First-principles data

sodium molybdenum chloride (NaMoCl6) (#148), +3% uniaxial strain along [0001], other dimensions held by PBEsol → DOS near E_F (about ±0.2 eV) 0.699 states/eV per atom, spin polarization near E_F 99.45 %, max. atomic spin moment m_s 0.728 μ_B, strain-induced change in total energy 1.405 meV per atom, σ (uniaxial, tension positive) 0.548 GPa
SrCu2GeSi (I4mm), on the lattice of SrAg2GeSi by r2SCAN+D3(BJ) → DOS near E_F (about ±0.2 eV) 0.352 states/eV per atom
2H-TaS2 (#194), +3% uniaxial strain along [11-20] by rev-vdW-DF2 → DOS near E_F (about ±0.2 eV) 0.797 states/eV per atom, strain-induced change in total energy 9.039 meV per atom, σ (uniaxial, tension positive) 4.882 GPa
intermetallic Al2Cu (#47) by r2SCAN+D3(BJ)-ATM+SOC → DOS near E_F (about ±0.2 eV) 0.280 states/eV per atom
zirconium silicide (ZrSi2) (#63), +3% uniaxial strain along [100] by LAK → DOS near E_F (about ±0.2 eV) 0.253 states/eV per atom
Ga3In2P4Sb (#44), on the lattice of Ga3In2As4Sb by MS2 → DOS near E_F (about ±0.2 eV) 0.036 states/eV per atom
L12 CrNi3 by WC → DOS near E_F (about ±0.2 eV) 1.178 states/eV per atom, mean carrier speed at the Fermi energy 2.063 10⁵ m/s, spin polarization near E_F 77.02 %, max. atomic spin moment m_s 2.279 μ_B
tantalum aluminum boride (TaAlB) (#63) by r2SCAN → DOS near E_F (about ±0.2 eV) 0.310 states/eV per atom, direction-averaged Drude plasma frequency 5.157 eV, ρ_0λ averaged over transport directions 12.34 10⁻¹⁶ Ω m²
calcium aluminum germanide (CaAl3Ge) (#8), on the lattice of CaGa3Ge by HSE06 → DOS near E_F (about ±0.2 eV) 0.251 states/eV per atom
tetragonal FeSi2, -2.4% biaxial strain in the (001) plane, other dimensions held by PBEsol → DOS near E_F (about ±0.2 eV) 0.361 states/eV per atom, mean carrier speed at the Fermi energy 2.797 10⁵ m/s, strain-induced change in total energy 21.17 meV per atom, mean in-plane stress σ_∥ (positive = tensile) -12.18 GPa
hcp Al (#194), -0.8% uniaxial strain along [0001] by PBEsol → DOS near E_F (about ±0.2 eV) 0.409 states/eV per atom, mean carrier speed at the Fermi energy 15.03 10⁵ m/s, strain-induced change in total energy 0.371 meV per atom, σ (uniaxial, tension positive) -1.109 GPa
intermetallic LaNiAl3 (#107) by r2SCAN+rVV10 → DOS near E_F (about ±0.2 eV) 0.533 states/eV per atom